{"formula": "V_O defect in amorphous Ga-Zn oxide, Ga/Zn = 5/1", "xc": "HSE06 (relaxed in HSE06)", "remark": "a learned potential made the glass; not checked against measurements; the RPA puts such levels lower in energy", "standard deviation of the (+2/0) charge transition level over sites [eV]": 0.30, "site-to-site variation (standard deviation) of the +2/0 level, after any energetically favorable hop at each charge [eV]": 0.31, "inter-site standard deviation of the ε(+2/0) transition level, same-site charge states [eV]": 0.29}